Ag2CuBrCl2 (Cmc21) was studied in r2SCAN+rVV10, where its electric field gradient Vzz at Ag equals -4.35 ×10²¹ V/m², its asymmetry parameter of the electric field gradient at Ag equals 0.34, its electric field gradient Vzz at Cu equals 8.57 ×10²¹ V/m², its asymmetry parameter of the electric field gradient at Cu equals 0.23, its Cu quadrupolar coupling magnitude equals 45.6 MHz and its highest ν_NQR(Cu) equals 23.0 MHz.
Pr5Sn3 (P63/mcm) was studied in DFT-r2SCAN, where its electric field gradient Vzz at Sn equals 11.4 ×10²¹ V/m² and its asymmetry parameter of the electric field gradient at Sn equals 0.11.
Y4Zn2GaAl (R-3m) was studied in DFT-r2SCAN, where its electric field gradient Vzz at Zn equals -0.02 ×10²¹ V/m², its electric field gradient Vzz at Ga equals 0.06 ×10²¹ V/m², its asymmetry parameter of the electric field gradient at Ga equals 0.00, its Ga quadrupolar coupling magnitude equals 0.245 MHz, its highest ν_NQR(Ga) equals 0.122 MHz and its electric field gradient Vzz at Al equals -0.04 ×10²¹ V/m².
Within r2SCAN+rVV10, Au1 Cs2 P2 Rb3 (P63/mmc) is found to have an electric field gradient Vzz at Cs of -2.81 ×10²¹ V/m², an asymmetry parameter of the electric field gradient at Cs of 0.00, a Cs quadrupolar coupling magnitude of 0.233 MHz, a highest ν_NQR(Cs) of 0.050 MHz, an electric field gradient Vzz at P of 2.33 ×10²¹ V/m² and an asymmetry parameter of the electric field gradient at P of 0.00.